Computed values

Q: What does HSE06 hybrid DFT give for NbMnRu2 (No. 123)?
A: The DOS within ~0.2 eV of EF is 0.375 states/eV per atom, the spin polarisation near the Fermi level is 58.73 % and the highest spin moment of any atom is 4.130 μ_B.

Task: estimate the HSE06 hybrid DFT result for Zn5Ge (C2/m).
Answer: DOS within ~0.2 eV of EF 0.250 states/eV per atom

Task: estimate the r2SCAN+D3(BJ)-ATM result for VRhZn (No. 129) (-3% biaxial strain in the (001) plane) (remark: doubtful: the average over energy may be far from the value at the Fermi level itself, and can even change the other way).
Answer: DOS within ~0.2 eV of EF 0.628 states/eV per atom

Task: estimate the r2SCAN meta-GGA result for TaPt3 (No. 221).
Answer: DOS within ~0.2 eV of EF 1.218 states/eV per atom, average electron speed at the Fermi level 2.633 10⁵ m/s, ħω_p (directional average) 4.345 eV and orientationally averaged ρλ figure of merit 8.345 10⁻¹⁶ Ω m²

Q: What does HSE06 hybrid DFT give for FeSi-type CrSi?
A: The DOS within ~0.2 eV of EF is 0.508 states/eV per atom.

Task: estimate the DFT (PBEsol) result for InGaAl2N3Sb (No. 6) (on the lattice of InGaAl2N3As).
Answer: DOS within ~0.2 eV of EF 0.202 states/eV per atom

Task: estimate the optB86b-vdW+U+SOC result for Gd2B (No. 166).
Answer: DOS within ~0.2 eV of EF 1.371 states/eV per atom, highest spin moment of any atom 7.033 μ_B and largest orbital moment magnitude on any atom 0.013 μ_B

Q: What does DFT (PBEsol) give for TaTi3Si4 (Pm)?
A: The DOS within ~0.2 eV of EF is 0.491 states/eV per atom, the Hill shear modulus is 106.8 GPa, the E_Hill is 265.1 GPa, the VRH Poisson's ratio is 0.241, the longitudinal sound velocity vl (polycrystalline) is 7.093 km s⁻¹ and the transverse elastic wave velocity in the polycrystal is 4.146 km s⁻¹.

Q: What does rSCAN give for Pd5CdSe (No. 123)?
A: The DOS within ~0.2 eV of EF is 0.301 states/eV per atom.

Task: estimate the revTPSS result for Hf2ZrIn (No. 123).
Answer: DOS within ~0.2 eV of EF 0.872 states/eV per atom and average electron speed at the Fermi level 3.393 10⁵ m/s

Task: estimate the AM05 result for PdCuSb2 (No. 164).
Answer: DOS within ~0.2 eV of EF 0.413 states/eV per atom

Q: What does SCAN+rVV10 give for Sr2PtCo3 (No. 166)?
A: The DOS within ~0.2 eV of EF is 0.690 states/eV per atom, the spin polarisation near the Fermi level is -57.45 % and the highest spin moment of any atom is 1.731 μ_B.

Task: estimate the r2SCAN+D3(BJ) result for Zr3S5Te (No. 156) (at 1.5 GPa).
Answer: DOS within ~0.2 eV of EF 0.200 states/eV per atom

Q: What does TASK give for Mn2CdZnO4 (No. 121) (remark: not the ground state)?
A: The DOS within ~0.2 eV of EF is 0.049 states/eV per atom, the spin polarisation near the Fermi level is 100 % and the highest spin moment of any atom is 4.530 μ_B.

Task: estimate the HISS result for TiIrAl5 (No. 123) (remark: doubtful: the k-mesh, or the interpolation on it, may be too coarse).
Answer: DOS within ~0.2 eV of EF 0.276 states/eV per atom

Q: What does r2SCAN meta-GGA give for Al2In2N2PAs (No. 25) (+2% biaxial strain in the (100) plane, other dimensions held)?
A: The DOS within ~0.2 eV of EF is 0.129 states/eV per atom, the E(ε) − E(0) is 10.16 meV per atom and the mean in-plane stress σ∥ (positive = tensile) is 4.414 GPa.

Q: What does AM05 give for YScCS (No. 164)?
A: The DOS within ~0.2 eV of EF is 0.079 states/eV per atom.

Q: What does WC give for V5RuGa2 (No. 115)?
A: The DOS within ~0.2 eV of EF is 1.117 states/eV per atom.

Q: What does HSE06 hybrid DFT give for TiNb2Pt (No. 40)?
A: The DOS within ~0.2 eV of EF is 0.458 states/eV per atom.

Task: estimate the r2SCAN meta-GGA result for Ca2InCuP2 (No. 187).
Answer: DOS within ~0.2 eV of EF 0.394 states/eV per atom

Task: estimate the DFT (PBEsol) result for Ge3Te (P4/mmm) (remark: doubtful).
Answer: DOS within ~0.2 eV of EF 0.465 states/eV per atom and average electron speed at the Fermi level 8.207 10⁵ m/s

Task: estimate the r2SCAN-L result for ZrTiPd (No. 129).
Answer: DOS within ~0.2 eV of EF 0.875 states/eV per atom

Task: estimate the r2SCAN+D4+SOC result for In4BSb5 (No. 44) (+1% biaxial strain in the (001) plane).
Answer: DOS within ~0.2 eV of EF 0.040 states/eV per atom, E(ε) − E(0) 1.390 meV per atom and mean in-plane stress σ∥ (positive = tensile) 0.720 GPa

Task: estimate the rev-vdW-DF2 result for Sr3CdIn2 (No. 123).
Answer: DOS within ~0.2 eV of EF 0.636 states/eV per atom

Q: What does HSE06 hybrid DFT give for V3Se2 (No. 139)?
A: The DOS within ~0.2 eV of EF is 0.414 states/eV per atom.

Q: What does DFT-LDA give for V5Zn (No. 65)?
A: The DOS within ~0.2 eV of EF is 1.119 states/eV per atom.

Task: estimate the DFT-LDA result for Hf2Mo (Cmcm).
Answer: DOS within ~0.2 eV of EF 1.144 states/eV per atom

Q: What does MS-PBEl give for Ca2FeAgO6 (No. 148)?
A: The DOS within ~0.2 eV of EF is 0.322 states/eV per atom, the spin polarisation near the Fermi level is -5.18 % and the highest spin moment of any atom is 2.583 μ_B.

Q: What does HSE03 give for Sc4PSe3 (Pm-3m) (-2% biaxial strain in the (111) plane) (remark: doubtful)?
A: The DOS within ~0.2 eV of EF is 0.469 states/eV per atom.

Q: What does r2SCAN+SOC give for MoPAs (No. 12)?
A: The DOS within ~0.2 eV of EF is 0.229 states/eV per atom.

Q: What does optB88-vdW give for Hg2BC2 (No. 139)?
A: The DOS within ~0.2 eV of EF is 0.222 states/eV per atom.

Task: estimate the DFT-LDA result for VTiSiC3 (No. 156) (at 3 GPa).
Answer: DOS within ~0.2 eV of EF 0.436 states/eV per atom